{"compound": "Ti3WCu2", "space_group": "P4/mmm", "method": "EAM (force field)", "remark": "doubtful: it relaxed to a cell whose proportions differ from the given one's by over 8%", "bulk modulus B [GPa]": 141}
{"compound": "Ba₃FeNbO₉Ta", "space_group": "P3m1", "method": "PBEsol", "bulk modulus B [GPa]": 156}
{"compound": "BiInLaSe₄Tl", "space_group": "P2/m", "method": "r2SCAN", "bulk modulus B [GPa]": 38}
{"compound": "intermetallic Ag₄CuPd₅", "space_group": "Amm2", "method": "SevenNet-0 (machine-learned potential)", "bulk modulus B [GPa]": 121}
{"compound": "lead bismuth oxide PbBi₂O₆", "space_group": "P-31m", "method": "optB88-vdW", "bulk modulus B [GPa]": 78}
{"compound": "intermetallic Sc₂PtSn", "space_group": "P4/mmm", "method": "PET-OMAD-S (machine-learned potential)", "bulk modulus B [GPa]": 90}
{"compound": "intermetallic NbCu₂", "space_group": "P6₃/mmc", "method": "PBEsol", "bulk modulus B [GPa]": 187}
{"compound": "Cd₄HgSeTe₄", "space_group": "Imm2", "method": "MACE-MPA-0+D3(BJ) (machine-learned potential)", "bulk modulus B [GPa]": 39}